Calculated properties

Compound, Symmetry, System, Functional, "off-diagonal fraction κOD/κL at 300 K (phonon Boltzmann transport, MLFF) [%]", "Relative weight of the four-phonon channel in the scattering of phonons that carry heat, from MLIP-based Boltzmann transport at 300 K [%]", "Phonon mean-free-path at a normalised accumulated thermal conductivity of 0.5 at 300 K (Peierls–Boltzmann equation, ML interatomic potential) [nm]", "a-axis lattice thermal conductivity at 300 K (BTE, machine-learned potential) [W m-1 K-1]", Lattice thermal conductivity along the b axis at 300 K from the Boltzmann transport equation with a machine-learning potential [W m-1 K-1], MLIP-based BTE lattice thermal conductivity along c at 300 K [W m-1 K-1], lab value
cubic MoHfRbCsN4, "P2_13, cubic", temperature: 300, "Boltzmann equation in PET-MAD, on a structure that the potential relaxed and DFT didn't", 56.09, 20.9, 3.3, 0.90, 0.90, 0.90, -
monoclinic ordered Ge0.5Si1.5As, "C2/m, monoclinic", temperature: 300, "Boltzmann equation in PET-MAD, on a structure that the potential relaxed and DFT didn't", 0.31, 5.9, 208.7, 9.77, 42.20, 19.28, -
trigonal Sn2In11Mg2Y3N18, "P3, trigonal", "temperature: 300, grain: 50", "Boltzmann equation in PET-MAD, on a structure that the potential relaxed and DFT didn't", 2.00, 4.0, 153.7, 17.03, 17.03, 16.09, -
hexagonal GaScO3, "P6_3cm, hexagonal", temperature: 300, "Boltzmann equation in PET-MAD, on a structure that the potential relaxed and DFT didn't", 6.44, 4.3, 56.2, 11.18, 11.18, 13.18, -
tetragonal AuIr4Nb3Ti2Ge5, "I-4m2, tetragonal", temperature: 300, "Boltzmann equation in PET-MAD, on a structure that the potential relaxed and DFT didn't", 1.09, 3.4, 67.1, 15.79, 15.79, 9.74, -
Ca3Mg2O2N2, R-3m, "temperature: 300, grain: 20", "Boltzmann equation in PET-MAD, on a structure that the potential relaxed and DFT didn't", 6.48, 10.8, 13.9, 10.77, 10.77, 7.21, -
rhombohedral AcAuO2, "R-3m, rhombohedral", temperature: 300, "Boltzmann equation in PET-MAD, on a structure that the potential relaxed and DFT didn't", 0.94, 12.2, 92.2, 10.14, 10.14, 13.54, -
cubic Rb3AsTe3, "P2_13, cubic", temperature: 300, "Boltzmann equation in PET-MAD, on a structure that the potential relaxed and DFT didn't", 53.98, 12.6, 7.2, 0.19, 0.19, 0.19, -
trigonal SnGa3KP4, "P3m1, trigonal", temperature: 300, "Boltzmann equation in PET-MAD, on a structure that the potential relaxed and DFT didn't", 0.68, 12.4, 51.7, 13.91, 13.91, 3.17, -
hexagonal MgO, "P6_3/mmc, hexagonal", temperature: 300, "Boltzmann equation in PET-OMAD, on a structure that the potential relaxed and DFT didn't", 0.29, 6.7, 74.3, 50.91, 50.91, 121.17, "MgO (Fm-3m): thermal conductivity = 37.7 W/(m K) (298 K), thermal conductivity = 42 W/(m K) (298 K)"
tetragonal Al2MgSiSb4, "I-42m, tetragonal", temperature: 300, "Boltzmann equation in PET-MAD, on a structure that the potential relaxed and DFT didn't", 0.29, 14.8, 313.5, 18.87, 18.87, 17.36, -
ZnGa4ON4, R3m, "temperature: 300, grain: 20", "Boltzmann equation in PET-MAD, on a structure that the potential relaxed and DFT didn't", 1.00, 6.0, 157.1, 78.36, 78.36, 53.44, -
cristobalite-type BAsO4, -, temperature: 300, "Boltzmann equation in PET-MAD, on a structure that the potential relaxed and DFT didn't", 0.22, 9.9, 74.6, 43.52, 43.52, 36.27, -
tetragonal Al2HgSiSb4, "I-42m, tetragonal", temperature: 300, "Boltzmann equation in PET-MAD, on a structure that the potential relaxed and DFT didn't", 0.93, 17.2, 135.0, 6.48, 6.48, 5.43, -
trigonal Al2NaGeAs, "P3m1, trigonal", temperature: 300, "Boltzmann equation in PET-MAD, on a structure that the potential relaxed and DFT didn't", 1.61, 12.4, 27.6, 7.00, 7.00, 1.67, -
cubic V6Zr4BaO15, "Im-3m, cubic", temperature: 300, "Boltzmann equation in PET-OMat, on a structure that the potential relaxed and DFT didn't", 11.46, 5.4, 11.1, 5.91, 5.91, 5.91, -